DFT results

ωB97X-D3(BJ) predicts that the gas-phase ligand exchange Rh(hfac)(CO)2 + BH3 → RhH(CO)2 + BH2OC(CF3)(CHC(CF3)(O)) (hfac: hexafluoroacetylacetonate) has a reaction entropy ΔSr (298 K, 1 bar) of 49.8 J/(mol K) and a ΔZPE of reaction of 7.6 kJ/mol.
ωB97X-D3(BJ) gives the gas-phase oxygen transfer NbHCp2 + N2O → NbH(O)Cp2 + N2 a reaction entropy ΔSr (298 K, 1 bar) of -4.1 J/(mol K) and a ΔZPE of reaction of -1.5 kJ/mol.
ωB97X-D3(BJ) predicts that the gas-phase silylation WOF4 + SiH2Cl2 → WO(SiHCl2)F3 + HF has a reaction entropy ΔSr (298 K, 1 bar) of -2.8 J/(mol K) and a ΔZPE of reaction of -2.3 kJ/mol.
ωB97X-D3(BJ) gives the gas-phase ligand-exchange reaction Ti(CH3)Cl3 + SiCl4 → TiCl4 + SiCl3CH3 a reaction entropy ΔSr (298 K, 1 bar) of -4.5 J/(mol K) and a ΔZPE of reaction of 5.0 kJ/mol.
ωB97X-D3(BJ) predicts that the gas-phase oxidative-addition pathway from RuCl2(CO)2 + CH3CH2I to Ru(C2H5)Cl2I(CO)2 (remark: a species has a lower, rearranged form) has a reaction entropy ΔSr (298 K, 1 bar) of -191.1 J/(mol K) and a ΔZPE of reaction of 3.1 kJ/mol.
ωB97X-D3(BJ) predicts that the abstraction reaction Ta(CH3)3Cl2 + Br → Ta(CH2)(CH3)2Cl2 + HBr in the gas phase has a reaction entropy ΔSr (298 K, 1 bar) of 40.3 J/(mol K) and a ΔZPE of reaction of -18.4 kJ/mol.
ωB97X-D3(BJ) predicts that the gas-phase protolysis Ti(CH3)Cl3 + HI → TiCl3I + CH4 has a reaction entropy ΔSr (298 K, 1 bar) of -13.7 J/(mol K) and a ΔZPE of reaction of 13.9 kJ/mol.
ωB97X-D3(BJ) predicts that the gas-phase reaction Ru(NH2)2F3 + NH3 → Ru(NH2)3F2 + HF has a reaction entropy ΔSr (298 K, 1 bar) of 5.1 J/(mol K) and a ΔZPE of reaction of -8.9 kJ/mol.
ωB97X-D3(BJ) predicts that the gas-phase reaction WCl6 + H2O2 → W(OOH)Cl5 + HCl has a reaction entropy ΔSr (298 K, 1 bar) of -3.3 J/(mol K) and a ΔZPE of reaction of -8.3 kJ/mol.
ωB97X-D3(BJ) predicts that the gas-phase protolysis NbH3Cp2 + CH3OH → NbH2(CH3O)Cp2 + H2 has a reaction entropy ΔSr (298 K, 1 bar) of -37.5 J/(mol K) and a ΔZPE of reaction of -17.8 kJ/mol.
ωB97X-D3(BJ) gives the gas-phase abstraction Pt(CH3)2(cod) + O → Pt(CH2)(CH3)(cod) + OH (cod: 1,5-cyclooctadiene) a reaction entropy ΔSr (298 K, 1 bar) of 30.1 J/(mol K) and a ΔZPE of reaction of -12.3 kJ/mol.
ωB97X-D3(BJ) predicts that the gas-phase protolysis Rh(CH2CHCH2)3 + PH3 → Rh(CH2CHCH2)2(PH2) + CH3CHCH2 has a reaction entropy ΔSr (298 K, 1 bar) of 42.6 J/(mol K) and a ΔZPE of reaction of 4.8 kJ/mol.
ωB97X-D3(BJ) predicts that the gas-phase protolysis TaH3Cp2 + CH3C(O)OH → TaH3(CH3C(O)O)Cp + CpH has a reaction entropy ΔSr (298 K, 1 bar) of 32.2 J/(mol K) and a ΔZPE of reaction of -8.3 kJ/mol.
ωB97X-D3(BJ) predicts that the gas-phase protolysis Al(CH3)(NH2)Cl + NH3 → Al(NH2)2Cl + CH4 has a reaction entropy ΔSr (298 K, 1 bar) of -18.8 J/(mol K) and a ΔZPE of reaction of 0.7 kJ/mol.
ωB97X-D3(BJ) gives the gas-phase reaction Al(CH3)3 + CH3SH → Al(CH3S)(CH3)2 + CH4 a reaction entropy ΔSr (298 K, 1 bar) of -22.4 J/(mol K) and a ΔZPE of reaction of 8.2 kJ/mol.
ωB97X-D3(BJ) predicts that the gas-phase reaction between Ta(N(CH3)2)5 and SiH2Cl2 that forms TaH(N(CH3)2)4 and SiHCl2N(CH3)2 has a reaction entropy ΔSr (298 K, 1 bar) of 39.5 J/(mol K) and a ΔZPE of reaction of -1.1 kJ/mol.